At the PBE level, tetragonal K2NaCuO2 (space group P4_2/mnm) shows a total magnetic moment per atom of 0.0 μB/atom.

At the r²SCAN level, orthorhombic SrHg2 (space group Imma) shows a total magnetic moment per atom of 0.0 μB/atom.